First-principles data

Formula; Symmetry; System; Functional; Remark; Result
CoNiSi4; R-3m; (11-20) surface, 7.5 Å film; DFT-PBE; -; density of states within about 0.2 eV of the Fermi level 0.388 states/eV per atom
AuSn3; P4/mmm; (110) surface, 8.4 Å film; DFT (LDA); -; density of states within about 0.2 eV of the Fermi level 0.674 states/eV per atom
FeNi; -; (110) thin film, about 9 Å thick ({100} on the underlying cubic axes), with Ru for the outermost Fe; DFT-PBE; -; "density of states within about 0.2 eV of the Fermi level 1.068 states/eV per atom; spin polarisation near the Fermi level -23.30 %; largest spin moment on one atom 2.722 μB"
1T-CrTe2; -; -; RPBE; -; "density of states within about 0.2 eV of the Fermi level 0.484 states/eV per atom; mean Fermi velocity 5.440 10⁵ m/s; spin polarisation near the Fermi level 46.13 %; largest spin moment on one atom 2.580 μB"
CrB; -; (001) thin film, about 9 Å thick; DFT-r2SCAN; doubtful; "density of states within about 0.2 eV of the Fermi level 0.566 states/eV per atom; spin polarisation near the Fermi level 18.41 %; largest spin moment on one atom 2.356 μB"
Mo2As2O; R-3m; (0001) surface, 12.6 Å film; DFT-PBE; -; density of states within about 0.2 eV of the Fermi level 0.832 states/eV per atom
CrMo2WN4; P-3m1; (11-20) face, 7.0 Å film; DFT (LDA); doubtful; density of states within about 0.2 eV of the Fermi level 0.665 states/eV per atom
rock-salt ZrN; Fm-3m; (0 0 1) face, 4.6 Å film; rev-vdW-DF2; -; density of states within about 0.2 eV of the Fermi level 0.492 states/eV per atom
ZnSiP2; P3m1; -; SCAN; -; "density of states within about 0.2 eV of the Fermi level 0.157 states/eV per atom; mean Fermi velocity 3.215 10⁵ m/s"
Si2CGe; R3m; (11-20) face, 5.3 Å film; PW91; -; density of states within about 0.2 eV of the Fermi level 0.492 states/eV per atom
Mo2W3; -; (100) thin film, about 13 Å thick ({211} on the underlying cubic axes); DFT-PBE; -; density of states within about 0.2 eV of the Fermi level 0.769 states/eV per atom
MoSiC2; P6_3mc; -; DFT-PBE; -; "density of states within about 0.2 eV of the Fermi level 0.357 states/eV per atom; shear modulus (Hill average) 101.0 GPa; Young's modulus (Hill average) 261.4 GPa; elastic constant C11 362.1 GPa; elastic constant C12 146.7 GPa; elastic constant C13 113.5 GPa"
Fe; -; (001) thin film, about 8 Å thick; DFT (LDA); doubtful; density of states within about 0.2 eV of the Fermi level 2.244 states/eV per atom
NiAs-type NiSb; -; -; DFT-PBE; -; "density of states within about 0.2 eV of the Fermi level 0.542 states/eV per atom; mean Fermi velocity 5.927 10⁵ m/s"
Cd; -; (111) film, about 13 Å thick, with Sn for the outermost Cd; rSCAN; doubtful; density of states within about 0.2 eV of the Fermi level 0.442 states/eV per atom
MoHfN2; P-6m2; (11-20) face, 5.4 Å film; DFT-PBEsol; -; density of states within about 0.2 eV of the Fermi level 0.238 states/eV per atom
WC-type VN; -; (11-20) face, 8.1 Å film; DFT (LDA); -; density of states within about 0.2 eV of the Fermi level 0.604 states/eV per atom
L10 ZnNi; -; (1 1 0) face, 11.5 Å film; DFT-PBEsol; -; density of states within about 0.2 eV of the Fermi level 0.443 states/eV per atom
NiSi2; Fm-3m; -; DFT (LDA); -; "density of states within about 0.2 eV of the Fermi level 0.305 states/eV per atom; mean Fermi velocity 6.978 10⁵ m/s"
VReSi4; -; (100) film, about 8 Å thick ({001} on the underlying tetragonal axes), with Ga for the outermost Si; DFT-PBEsol; -; density of states within about 0.2 eV of the Fermi level 0.760 states/eV per atom
CrPAs; C2/m; -; DFT-r2SCAN; -; density of states within about 0.2 eV of the Fermi level 0.204 states/eV per atom
Co2MnSi; -; (110) thin film, about 8 Å thick, with Rh for the outermost Co; DFT-r2SCAN; -; "density of states within about 0.2 eV of the Fermi level 0.413 states/eV per atom; spin polarisation near the Fermi level 17.81 %; largest spin moment on one atom 3.815 μB"
CoP; Pnma; -; DFT-PBEsol; -; density of states within about 0.2 eV of the Fermi level 0.503 states/eV per atom
Ni2Co3Si10; C2/m; (0 0 1) face, 8.0 Å film; DFT (LDA); -; density of states within about 0.2 eV of the Fermi level 0.489 states/eV per atom